C$_{7}$H$_{13}$Cl$_{2}$Mo$_{2}$NO$_{6}$ [P$\bar{1}$, No. 2] was studied in r²SCAN+rVV10, where its heat of formation equals -0.70 eV per atom.

Within DFT-r2SCAN, Ag3 C6 K1 Mn1 N6 [P312, No. 149] is found to have a heat of formation of 0.13 eV per atom.

Within DFT-r2SCAN, Al1 Mg1 Pd1 [Pbcm, No. 57] is found to have a heat of formation of -0.63 eV per atom.

Within r²SCAN+rVV10, Ca1 Nb1 Rb1 S4 [P2$_{1}$/m, No. 11] is found to have a heat of formation of -1.60 eV per atom.

K2Co3(P2O7)2·2H2O [P21/c] was studied in r²SCAN+U, where its heat of formation equals -2.05 eV per atom.

Cs1 P4 Rb4 [C2/m, No. 12] was studied in r²SCAN+rVV10, where its heat of formation equals -0.54 eV per atom.

K4La3US8 [R-3m] was studied in r²SCAN+rVV10, where its heat of formation equals -2.09 eV per atom.

Within DFT-r2SCAN, K3Sc2InO6 [C2/m] is found to have a heat of formation of -2.60 eV per atom.

Within r²SCAN+U, iron(III) phosphite (Fe$_{2}$(HPO$_{3}$)$_{3}$) [P6$_{3}$/m, No. 176] is found to have a heat of formation of -1.78 eV per atom.

Within r²SCAN+rVV10, Cl5 Na1 Pb1 Rb2 [Cmc2$_{1}$, No. 36] is found to have a heat of formation of -1.96 eV per atom.

K1 Li1 S2 Sn1 [C2/m, No. 12] was studied in r²SCAN+rVV10, where its heat of formation equals -1.09 eV per atom.

ordered Mg$_{0.5}$Cd$_{0.5}$S [P4/mmm, No. 123] was studied in DFT-r2SCAN, where its heat of formation equals -1.18 eV per atom.

Br8 Ce1 In1 K2 [P2/m, No. 10] was studied in r²SCAN+U, where its heat of formation equals -1.71 eV per atom.

Within DFT-r2SCAN, F4 Sr1 [C2/m, No. 12] is found to have a heat of formation of -2.48 eV per atom.

CuMgSi2O6 [C2/c] was studied in r²SCAN+U, where its heat of formation equals -2.63 eV per atom.

Within DFT-r2SCAN, Ga1 Nb5 Si2 [I4/mcm, No. 140] is found to have a heat of formation of -0.59 eV per atom.